Computed values

compound, symmetry, system, functional, density of states within about 0.4 eV of the Fermi level [states/eV per atom]
Ba3AlSn2O9, "P-3m1, No. 164", "neutral H at an interstitial site (H_i), 30-atom supercell", HSE06 hybrid DFT, 0.363